First-principles data

monoclinic AuCl₄K₅ (C2/m)
functional: r2SCAN+SOC
remark: doubtful: it includes the strain energy of another functional's geometry
formation energy: -1.82 eV/atom

TaCr2S6 (C2/m)
functional: r2SCAN-L
magnetic moment: 0.56 μB/atom

orthorhombic I₅Na₂Rb₃ (Immm)
functional: HISS
volume: 41.8 Å³/atom

monoclinic Mo₂Se₈Zr (C2/m)
functional: HSE06+D3(BJ)
density of states within about 0.4 eV of the Fermi level: 0.354 states/eV per atom

AgHg2BSe4 (I-4), -1.6% biaxial strain in the (001) plane
functional: r²SCAN
energy relative to the unstrained cell: 2.347 meV/atom
mean in-plane stress, positive in tension: -0.993 GPa

hexagonal GaNi₂Si (P6₃/mmc), fixed Ni₂GaAl cell
functional: HSE06
density of states within about 0.2 eV of the Fermi level: 0.220 states/eV per atom

orthorhombic IrNiPt₂Ta₂Zn₂ (C222), under biaxial strain of +0.8% in the (001) plane
functional: SOGGA
density of states within about 0.2 eV of the Fermi level: 0.603 states/eV per atom
energy relative to the unstrained cell: 2.503 meV/atom
mean in-plane stress, positive in tension: 3.575 GPa

monoclinic GaInO₈V₂ (C2/m)
functional: LDA+U
remark: doubtful: it includes the strain energy of another functional's geometry
energy of mixing from InVO4 and GaVO4 in the Cmcm structure: -0.258 meV/atom